Simulation summary

the lanthanum bismuth oxide LaBiO4 (C2/c) was studied in MACE-MPA-0 (machine-learned potential), where its modulus of rigidity (Hill average) equals 47.79 GPa, its Hill-averaged Young's modulus equals 125.0 GPa, its Poisson's ratio (Hill) equals 0.308, its longitudinal wave velocity of the polycrystalline aggregate equals 4.801 km s⁻¹, its isotropic aggregate VS equals 2.529 km s⁻¹ and its ΘD (elastic) equals 339.4 K.